First-principles data

Within ωB97X-D3(BJ), an intermediate of the gas-phase ligand exchange MnCp2 + Al(CH3)3 → Mn(CH3)Cp + Al(CH3)2Cp (sextet, with both the old and the new bonds) is found to have a manganese–carbon distance for the bond that the reaction cleaves of 2.44 angstrom, a Mn-C Mayer bond order (bond broken by the reaction) of 0.59, an aluminum–carbon distance for the bond that the reaction cleaves of 2.05 angstrom, an Al-C Mayer bond order (bond broken by the reaction) of 0.72, a manganese–carbon distance for the bond that the reaction forms of 2.36 angstrom and a Mn–C Mayer BO (bond made in the reaction) of 0.40.